Computed values

Within DD-PBE0 on HSE06 geometries, a N atom occupying an O lattice site next to an Al vacancy (N$_{O}$–V$_{Al}$) in corundum (aluminum(III) oxide) (charge -1, spin 1/2, about C1 symmetry, nucleus: Al with 5 O at 1.82 to 2.02 Å and 1 N at 2.00 Å, 2.0 Å from the atom with the most spin) is found to have a quadrupole coupling eQVzz/h of ²⁷Al of 3.35 MHz and a net spin on the atom (in its Voronoi cell) of -0.001 electrons.
Within PBEsol on HSE06 geometries, an aluminum–nitrogen divacancy (V$_{Al}$–V$_{N}$) in 2H-aluminium nitride (charge -1, spin 1/2, about Cs symmetry, nucleus: Al with 3 N at 1.84 to 1.85 Å, with the most spin, mean of 2 alike) is found to have a quadrupole coupling eQVzz/h of ²⁷Al of 19.4 MHz and a net spin on the atom (in its Voronoi cell) of 0.240 electrons.